r²SCAN gives In₉Pd₂Rh₅La (Amm2) a net moment of 0.00 μB/atom.